First-principles data

PdAg5 (Cmmm), (100) surface, 8.1 Å film by vdW-DF2 (remark: doubtful: it includes the strain energy of another functional's geometry) → specific surface energy 0.63 J m-2
V$_{5}$Mo$_{4}$Rh (P4/mmm, No. 123), (110) facet, 4.3 Å slab by HSE (remark: doubtful: it includes the strain energy of another functional's geometry) → specific surface energy 2.88 J m-2
Ca3IrSn3 (C2/m), (110) surface, 8.4 Å film by HSE (remark: doubtful: it includes the strain energy of another functional's geometry) → specific surface energy 0.86 J m-2
Zr$_{4}$CrZn$_{3}$ (P4/mmm, No. 123), (110) facet, 11.6 Å slab by HISS (remark: doubtful: it includes the strain energy of another functional's geometry) → specific surface energy 1.16 J m-2
RuIrCo3 (Imm2), (010) surface, 5.3 Å film by r²SCAN (remark: doubtful: it includes the strain energy of another functional's geometry) → specific surface energy 2.44 J m-2
Sr2Ni4GeSi (P-3m1), (10-10) surface, 10.5 Å film by GGA-PBEsol → specific surface energy 1.60 J m-2
Au$_{3}$Ag$_{2}$Sn$_{3}$ (P6$_{3}$/mcm, No. 193), (10$\bar{1}$1) facet, 11.2 Å slab by WC (remark: doubtful: it includes the strain energy of another functional's geometry) → specific surface energy 0.89 J m-2
HfSnS$_{3}$Se (Imm2, No. 44), (110) facet, 10.4 Å slab by HSE12s (remark: doubtful: it includes the strain energy of another functional's geometry) → specific surface energy 0.37 J m-2
CaLa2Ni2 (Cmmm), (110) surface, 12.1 Å film by MACE-MPA-0 (machine-learned potential) → specific surface energy 0.68 J m-2
CrIr$_{3}$ (Pm$\bar{3}$m, No. 221), (111) facet, 6.5 Å slab by mBEEF (remark: doubtful: it includes the strain energy of another functional's geometry) → specific surface energy 2.66 J m-2
lithium oxide (Li$_{2}$O) (P4$_{2}$/mnm, No. 136), (001) facet, 9.2 Å slab by r²SCAN → specific surface energy 1.29 J m-2
La$_{6}$In$_{2}$N (Fm$\bar{3}$m, No. 225), (111) facet, 11.6 Å slab by r²SCAN → specific surface energy 0.80 J m-2
LiCrSe$_{2}$ (R$\bar{3}$m, No. 166), (11$\bar{2}$0) facet, 3.7 Å slab by GGA-PBEsol → specific surface energy 0.60 J m-2
Au$_{6}$Ag$_{5}$In (Immm, No. 71), (001) facet, 12.2 Å slab by HSEsol (remark: doubtful: it includes the strain energy of another functional's geometry) → specific surface energy 1.17 J m-2
CsVSe3 (C2221), (110) surface, 6.5 Å film by DFT-LDA (remark: doubtful: it includes the strain energy of another functional's geometry) → specific surface energy 0.21 J m-2
YPtNi (P$\bar{6}$2m, No. 189), (10$\bar{1}$0) facet, 11.7 Å slab by GGA-PBEsol → specific surface energy 1.78 J m-2
Co2NiSi3 (P-3m1), (10-10) surface, 13.5 Å film by r²SCAN → specific surface energy 1.27 J m-2
Be$_{2}$SnGeP$_{4}$ (I$\bar{4}$, No. 82), (100) facet, 5.3 Å slab by HSE (remark: doubtful: it includes the strain energy of another functional's geometry) → specific surface energy 0.95 J m-2
MgIn$_{4}$Ga$_{4}$ (I4/mmm, No. 139), (001) facet, 4.7 Å slab by r²SCAN (remark: doubtful: it includes the strain energy of another functional's geometry) → specific surface energy 0.42 J m-2
Fe$_{2}$Ir$_{3}$ (R$\bar{3}$m, No. 166), (10$\bar{1}$1) facet, 9.2 Å slab by r²SCAN → specific surface energy 2.73 J m-2
La$_{2}$Y$_{3}$ (R$\bar{3}$m, No. 166), (10$\bar{1}$1) facet, 9.3 Å slab by PET-OMAD-S (machine-learned potential) → specific surface energy 0.79 J m-2
Ti$_{2}$Ni$_{3}$Cu$_{3}$ (R32, No. 155), (10$\bar{1}$0) facet, 3.9 Å slab by HSE (remark: doubtful: it includes the strain energy of another functional's geometry) → specific surface energy 2.01 J m-2
RbCrCl$_{3}$ (C2/c, No. 15), (110) facet, 12.0 Å slab by GGA-PBEsol (remark: not the ground state) → specific surface energy 0.10 J m-2
CrIrAl2 (Fm-3m), (110) surface, 4.2 Å film by r²SCAN → specific surface energy 1.86 J m-2